DFT results

## magnesium indium telluride (MgIn2Te4) in I4/m, No. 87
mBEEF results
mh* (harmonic average over directions): 0.707 m0